{"formula": "trigonal HfNbSe3Te", "sg": "P3m1", "xc": "r2SCAN+rVV10", "remark": "without LO-TO splitting", "top zone-centre optical mode [1/cm]": 283}
{"formula": "tetragonal Cd2Zn3Te5", "sg": "I-4m2", "case": "+2.4% shear strain between [100] and [001]", "xc": "MACE-MPA-0 (machine-learned potential)", "E(ε) − E(0) [meV atom⁻¹]": 1.291, "σ_shear [GPa]": 0.531}
{"formula": "Ba3Pb3Sr2Ta4O18", "sg": "P-6", "xc": "DFT-HSE06", "heat of formation [eV/atom]": -2.65}
{"formula": "C15 Laves phase BaPt2", "xc": "DFT-HSE06", "remark": "doubtful: it includes the strain energy of another functional's geometry", "heat of formation [eV/atom]": -0.88}
{"formula": "cubic aluminum phosphide", "case": "+2% uniaxial strain along [110], other dimensions held", "xc": "GFN1-xTB (tight binding)", "E(ε) − E(0) [meV atom⁻¹]": 3.077, "uniaxial stress (tension positive) [GPa]": 2.274}
{"formula": "triclinic HgGaAlS3Se", "sg": "P1", "xc": "DFT (LDA)", "polycrystalline transverse sound velocity [km s⁻¹]": 2.195, "θ_D from elastic constants [K]": 259.2}
{"formula": "orthorhombic Sr2ZnO3", "sg": "Pnma", "case": "+2% biaxial strain in the (100) plane", "xc": "DFT-PBEsol", "static k value": 15.4}
{"formula": "trigonal Ta2Ti2CN", "sg": "P-3m1", "xc": "DFT-HSE06", "N(E) within ~0.2 eV of E_F [states/eV per atom]": 0.350, "G_H [GPa]": 162.8, "VRH-averaged elastic modulus E [GPa]": 399.6, "elastic modulus C11 [GPa]": 518.0, "elastic modulus C12 [GPa]": 117.3, "elastic modulus C13 [GPa]": 103.0}
{"formula": "cubic VRu3B", "sg": "Pm-3m", "xc": "DFT-PBEsol", "N(E) within ~0.2 eV of E_F [states/eV per atom]": 0.508, "G_H [GPa]": 179.3, "VRH-averaged elastic modulus E [GPa]": 442.8, "elastic modulus C11 [GPa]": 612.8, "elastic modulus C12 [GPa]": 111.1, "elastic modulus C44 [GPa]": 142.8}
{"formula": "cubic TiCu2", "sg": "Fd-3m", "xc": "DFT-PBEsol", "remark": "without LO-TO splitting", "top zone-centre optical mode [1/cm]": 351}
{"formula": "monoclinic Ba2ZnO2I2", "sg": "C2/m", "xc": "PET-MAD-S 1.6 (machine-learned potential)", "bulk modulus K [GPa]": 32}
{"formula": "chalcopyrite CuInSe2", "sg": "I-42d", "xc": "SG4", "lowest zone-center optical phonon frequency (negative if imaginary) [1/cm]": 50.92}
{"formula": "RbMg4As3", "sg": "P4/mmm", "xc": "DFT-PBEsol", "cell volume per atom [Å³/atom]": 25.7}
{"formula": "Ni2CuGa", "sg": "P4/mmm", "case": "+2.25% shear strain between [110] and [001]", "xc": "DFT-r2SCAN", "remark": "doubtful", "Fermi velocity averaged over the Fermi surface [10⁵ m/s]": 3.966}
{"formula": "rhombohedral Na2IrNi", "sg": "R3m", "xc": "MACE-MPA-0 (machine-learned potential)", "remark": "doubtful: it includes the strain energy of another functional's geometry", "heat of formation [eV/atom]": 0.34}
{"formula": "cubic Zr6CuGa", "sg": "Pm-3", "xc": "SevenNet-l3i5 (machine-learned potential)", "lowest zone-center optical phonon frequency (negative if imaginary) [1/cm]": 74.88}
{"formula": "cubic Pt3Rh", "sg": "Pm-3m", "case": "at 4 GPa", "xc": "PET-OMAD-S (machine-learned potential)", "remark": "without LO-TO splitting", "top zone-centre optical mode [1/cm]": 220}
{"formula": "tetragonal CaV2Ga4", "sg": "I4/mmm", "xc": "r2SCAN+rVV10", "N(E) within ~0.2 eV of E_F [states/eV per atom]": 0.584}
{"formula": "hexagonal SrAgSn", "sg": "P6_3/mmc", "xc": "MACE-MPA-0 (machine-learned potential)", "lowest zone-center optical phonon frequency (negative if imaginary) [1/cm]": 23.87}
{"formula": "orthorhombic VAl2", "sg": "Cmmm", "xc": "DFT-PBEsol", "cell volume per atom [Å³/atom]": 14.3}
{"formula": "monoclinic KNa2TlBrCl3", "sg": "Pm", "case": "-1.5% biaxial strain in the (001) plane", "xc": "DFT-HSE06", "lowest zone-center optical phonon frequency (negative if imaginary) [1/cm]": 46.37}
{"formula": "tetragonal Ba3MgN2O", "sg": "P4/mmm", "xc": "DFT-PBEsol", "heat of formation [eV/atom]": -1.05}
{"formula": "VMnFeSn", "sg": "F-43m", "xc": "optPBE-vdW", "N(E) within ~0.2 eV of E_F [states/eV per atom]": 0.216, "Fermi velocity averaged over the Fermi surface [10⁵ m/s]": 2.037, "G_H [GPa]": 93.24, "VRH-averaged elastic modulus E [GPa]": 241.7, "elastic modulus C11 [GPa]": 325.7, "elastic modulus C12 [GPa]": 133.7}
{"formula": "Mg2Zn2SeTe3", "sg": "P-4m2", "xc": "DFT-PBEsol", "θ_D from elastic constants [K]": 203.3}
{"formula": "tetragonal Cu2CdSiTe4", "sg": "I-42m", "case": "on the lattice of Cu2ZnSiTe4", "xc": "DFT-HSE06", "calculated E_gap [eV]": 1.37}
{"formula": "rhombohedral chromium gallium carbide", "sg": "R3m", "xc": "DFT-r2SCAN", "cell volume per atom [Å³/atom]": 10.9}
{"formula": "YZrZn2", "sg": "Fm-3m", "xc": "DFT-PBEsol", "remark": "without LO-TO splitting", "top zone-centre optical mode [1/cm]": 192}
{"formula": "rhombohedral HgZnSSe", "sg": "R3m", "xc": "Stillinger-Weber (force field)", "bulk modulus K [GPa]": 71}
{"formula": "cubic Ir2ZnGe", "sg": "Fm-3m", "xc": "DFT-r2SCAN", "heat of formation [eV/atom]": -0.19}
{"formula": "Rb2LaScS4", "sg": "P-3m1", "case": "on the lattice of Rb2YScS4", "xc": "DFT-PBEsol", "calculated lowest direct bandgap [eV]": 2.120}
{"formula": "rhombohedral Zn3S2Se", "sg": "R3m", "case": "+3% biaxial strain in the (0001) plane", "xc": "optPBE-vdW", "E(ε) − E(0) [meV atom⁻¹]": 14.40, "mean in-plane stress σ_∥ (positive = tensile) [GPa]": 3.513}
{"formula": "orthorhombic Cu3TaSe2Te2", "sg": "Cmm2", "xc": "evGW0@r2SCAN", "calculated lowest direct bandgap [eV]": 2.444}